Calculated properties

PbHgTe₂ [R3̄m] by DFT-LDA => lowest optical phonon at the zone centre (negative if imaginary) 67.40 cm⁻¹